{"formula": "LuCuS2", "sg": "Pnma", "xc": "DFT-r2SCAN", "hole effective mass along the b axis [m_e]": 0.82, "hole effective mass along the c axis [m_e]": 1.2, "hole mass along the a-axis [m_e]": 1.8}
{"formula": "In2H2Te2SO11", "sg": "C2/c", "xc": "r2SCAN+rVV10", "hole effective mass along the b axis [m_e]": 2.6, "hole mass mh at 9 degrees from [10−1] [m_e]": 9.8, "hole mass mh at 6 degrees from [101] [m_e]": 17}
{"formula": "SrSn3Se4", "sg": "Pm", "xc": "r2SCAN+rVV10", "hole effective mass along the b axis [m_e]": 0.18, "effective hole mass along a direction 3° from the a axis [m_e]": 0.19, "effective mass of holes at 3° to the ab-plane normal [m_e]": 3.0}
{"formula": "Na4Ti5O12", "sg": "C2/m", "xc": "DFT-r2SCAN", "effective hole mass along a direction 5° from the a axis [m_e]": 1.8, "hole effective mass along the b axis [m_e]": 5.2, "effective mass of holes at 5° to the ab-plane normal [m_e]": 18}
{"formula": "C14H12CdN6O6", "sg": "P2_1/c", "xc": "r2SCAN+rVV10", "hole mass along the a-axis [m_e]": 4.0, "hole effective mass along the b axis [m_e]": 9.6}
{"formula": "TbPO4", "sg": "I4_1/amd", "xc": "DFT-r2SCAN", "m* of holes parallel to the (001) plane [m_e]": 2.4, "hole effective mass along the c axis [m_e]": 8.3}
{"formula": "Ca2UN3", "sg": "Immm", "xc": "DFT-r2SCAN", "hole effective mass along the b axis [m_e]": 9.2, "hole effective mass along the c axis [m_e]": 15, "hole mass along the a-axis [m_e]": 27}
{"formula": "BaAg2S2", "sg": "P-3m1", "xc": "DFT-r2SCAN", "m* of holes parallel to the (001) plane [m_e]": 0.74, "hole effective mass along the c axis [m_e]": 1.3}
{"formula": "C14H19NO5S", "sg": "P2_1", "xc": "r2SCAN+rVV10", "hole effective mass along the b axis [m_e]": 3.7}
{"formula": "BiMnInO6", "sg": "P-31c", "xc": "r2SCAN+U", "m* of holes parallel to the (001) plane [m_e]": 11, "hole effective mass along the c axis [m_e]": 4.3}
{"formula": "Ba2As", "sg": "Cmc2_1", "xc": "r2SCAN+rVV10", "hole effective mass along the c axis [m_e]": 1.2, "hole mass along the a-axis [m_e]": 2.3, "hole effective mass along the b axis [m_e]": 7.0}
{"formula": "SiO2", "sg": "P1", "xc": "DFT-r2SCAN", "hole effective mass along the c axis [m_e]": 3.9, "effective hole mass along a direction 10° from the a axis [m_e]": 22, "hole effective mass mh* at 10° from the b* axis [m_e]": 28}
{"formula": "K2PbSc2O6", "sg": "C2/m", "xc": "DFT-r2SCAN", "effective hole mass along a direction 6° from the a axis [m_e]": 3.3, "hole effective mass along the b axis [m_e]": 4.1, "effective mass of holes at 6° to the ab-plane normal [m_e]": 12}
{"formula": "Ac3O4I", "sg": "P4/mmm", "xc": "DFT-r2SCAN", "m* of holes parallel to the (001) plane [m_e]": 1.4}
{"formula": "Sr(NO2)2·H2O", "sg": "P2_1", "xc": "DFT-r2SCAN", "hole effective mass at 3° from the c axis [m_e]": 33}
{"formula": "C11H13NO3S", "sg": "P-1", "xc": "r2SCAN+rVV10", "hole mass mh at 13 degrees from [1−10] [m_e]": 5.5, "hole mass mh at 24 degrees from [111] [m_e]": 14, "hole mass mh at 9 degrees from [10−1] [m_e]": 46}